First-principles data

[DFT (r2SCAN)] NaAgF2 in R-3m, (11-26) surface: surface energy = 0.50 J/m2
[r2SCAN+rVV10] ScHg₂Sn in I4/mmm, (116) surface: surface energy = 0.75 J/m2